Simulation summary

Crystal & System & Functional & Remark & E_vac − E_VBM averaged over both surfaces [eV] & EA (average of both surfaces) [eV] & Calculated E_gap (counting any surface states) [eV] \\
\hline
freestanding (010)-oriented HfO2 thin film 2 cation layers thick, cut from the ferroelectric orthorhombic Pca2_1 phase & polar c axis, optimized in-plane lattice constants, as-cut surface areas used, unpassivated & HSE06 on r2SCAN+rVV10 geometries & not checked against measurements; the film left that phase as it relaxed, and what it became depends on the search; the k-mesh can miss a band edge & 8.41 & 3.71 & 4.7 \\
isolated slab with 6 metal-atom layers built from bulk P42/nmc ZrO2 in the (110) orientation & indexing cell 3.6 Å × 3.6 Å × 5.2 Å, NH3 uptake of 2 per 26 Å² per side & HSE06 on r2SCAN+rVV10 geometries & not checked against measurements; it may have no barrier to the lower form; sensitive to the arrangement of H; only metastable; the k-mesh can miss a band edge & 5.62 & 0.66 & 5.0 \\